Computed values

1. chlorine interstitial at the TiSi(111)/Si(001) interface, at a coverage of 1.12 × 10¹⁴ atoms cm⁻²: hybrid DFT (HSE06) (remark: another sort of site lies lower; a lone dopant may differ; an idealized interface; the same calculation in r2SCAN failed its lab check) electron Schottky barrier height 0.50 eV, p-type SBH 0.65 eV
2. rhombohedral Bi(01-12)/cubic CsF(100) contact: r2SCAN+rVV10 with HSE06 band edges (remark: this method failed a lab check: a barrier's change between two metals on one substrate) electron Schottky barrier 4.11 eV, hole Schottky barrier 3.23 eV
3. interface between Pd(001) and Na2O(111) (antifluorite structure): r2SCAN+rVV10 with HSE06 band edges electron Schottky barrier 2.53 eV
4. 413 MAX phase AlTi4N3(0001)/cubic ZnTe(100) contact: r2SCAN+rVV10 with HSE06 band edges (remark: this method failed a lab check: a barrier's change between two metals on one substrate) electron Schottky barrier 0.68 eV, hole Schottky barrier 1.35 eV
5. TiSi on Si(111), with segregated O: r2SCAN with HSE06 band edges (remark: this method failed its lab check) electron Schottky barrier 0.39 eV, hole Schottky barrier 0.73 eV
6. Ta3Au on Ge(111): r2SCAN with HSE06 band edges (remark: this method failed its lab check) electron Schottky barrier 0.57 eV, hole Schottky barrier 0.08 eV
7. GaN(0001) contacted by Au: r2SCAN with HSE06 band edges (remark: this method failed its lab check) electron Schottky barrier 1.05 eV, hole Schottky barrier 2.10 eV [measured: Au on GaN: Schottky barrier for electrons = 1.03 eV (42 nm Au film, C-V), Schottky barrier for holes = 1.9 eV (p-type, chemically cleaned, air-exposed, SXPS)]
8. MoTe2 monolayer/As(01-12): r2SCAN+rVV10 with HSE06 band edges (remark: this method failed a lab check: a barrier's change between two contacts, against spectra) electron Schottky barrier 0.673 eV, hole Schottky barrier 0.703 eV